{"formula": "clean AlN(11-20)", "case": "reaction GaCl3(g) → GaCl2* + Cl* (dissociative adsorption; GaCl2 goes to the Al atom and Cl to the N atom) at two bonded surface atoms (bare Al and bare N), 1.07 nm² cell", "xc": "RPBE//r2SCAN+rVV10", "remark": "not checked against measurements", "reactant adsorption energy (negative if bound) [eV]": -2.00}
{"formula": "hydroxylated β-Ga2O3(010), with 5.8 terminal OH and 5.8 bridging OH per nm²", "case": "reaction O-H* + Sn(NMe2)4 → O-Sn(NMe2)3* + HNMe2 (first ligand exchange), 1.37 nm² cell", "xc": "HSE06-D3(BJ)//r2SCAN+rVV10", "remark": "not checked against measurements", "reactant adsorption energy (negative if bound) [eV]": -1.45, "reaction energy from separated reactants to separated products [eV]": -1.24, "E(separated products) − E(separated reactants) at the best site found [eV]": -2.12, "net energy change for adsorption plus surface reaction, starting from separated reactants and excluding product desorption [eV]": -1.65, "ΔE for desorption of the volatile product [eV]": 0.40}
{"formula": "β-Si3N4(10-10) with 4.5 NH2 and 4.5 NH per nm²", "case": "etch step (*N)2Si(OH)2 + H2O(g) → (*N)Si(OH)3 + *NH (H2O breaking the Si-N back bond, with a neighbouring group of the surface as the proton's relay; once the site has reacted with 1 H2O), 1.32 nm² cell", "xc": "rev-vdW-DF2//r2SCAN+rVV10", "remark": "not checked against measurements", "reactant adsorption energy (negative if bound) [eV]": -0.63, "energy of reaction (infinitely separated reactants to product) [eV]": -0.19, "ΔE_rxn (separated reactants → product, best site found) [eV]": -0.39}
{"formula": "bare a-InGaZnO4", "case": "reaction Si2Cl6 → SiCl3* + SiCl3* (dissociative adsorption; SiCl3 = trichlorosilyl), 1.16 nm² cell", "xc": "HSE06-D3(BJ)//r2SCAN+rVV10", "remark": "not checked against measurements; one patch of a glass that a learned potential made", "reactant adsorption energy (negative if bound) [eV]": -2.10, "energy change on forming the product from the separated reactants [eV]": -2.95, "reaction energy from separated reactants to product at the most stable site found [eV]": -3.54}
{"formula": "Si(100)-(2×1) fully terminated by H–Si–Si–NH2 dimers, all oriented the same way along the row", "case": "reaction N-H* + AlCl3 → N-AlCl2* + HCl (first ligand exchange), 1.18 nm² cell", "xc": "RPBE//r2SCAN+rVV10", "remark": "not checked against measurements", "reactant adsorption energy (negative if bound) [eV]": -1.10, "reaction energy from separated reactants to separated products [eV]": -0.19, "E(separated products) − E(separated reactants) at the best site found [eV]": -0.25, "net energy change for adsorption plus surface reaction, starting from separated reactants and excluding product desorption [eV]": -0.23, "ΔE for desorption of the volatile product [eV]": 0.04}
{"formula": "Ge(100)-(2×1):OH,H with one OH and one H per dimer and the OH groups aligned along one side of the row", "case": "reaction O-H* + Si2Cl6 → O-Si(SiCl3)Cl2* + HCl (first ligand exchange; SiCl3 = trichlorosilyl), 1.28 nm² cell", "xc": "r2SCAN+rVV10", "remark": "not checked against measurements", "adsorption energy before reaction (negative if bound) [eV]": -0.79, "reaction energy from separated reactants to separated products [eV]": -0.65, "E_rxn with the gaseous product still adsorbed, relative to the separated reactants [eV]": -1.00, "energy cost of desorbing the gaseous product from the surface [eV]": 0.35}
{"formula": "SiO2(101) surface (α-cristobalite) bearing 4.9 OH/nm² as single silanols", "case": "reaction O-MoCl4* + H2O2 → O-MoCl3(OOH)* + HCl (co-reactant's ligand exchange; following O-H* + MoCl5 → O-MoCl4* + HCl; the grafted Mo is bonded to one O of the surface), 1.63 nm² cell", "xc": "HSE06-D3(BJ)//r2SCAN+rVV10 with a ωB97M-V cluster correction", "remark": "not checked against measurements", "adsorption energy before reaction (negative if bound) [eV]": -0.98}
{"formula": "beta-ZrF4 (-111)", "case": "ligand transfer F* + TiCl4 → Cl* + TiFCl3, which hands Cl to a top Zr atom (originally bonded to 6 F), 1.80 nm² cell", "xc": "HSE06-D3(BJ)//r2SCAN+rVV10", "remark": "not checked against measurements", "adsorption energy before reaction (negative if bound) [eV]": -0.61, "reaction energy from the separated reactants to the separated products [eV]": 0.05, "energy change from the separated reactants to the products as adsorbed, desorption not included [eV]": -0.64, "desorption energy of the gaseous reaction product [eV]": 0.70}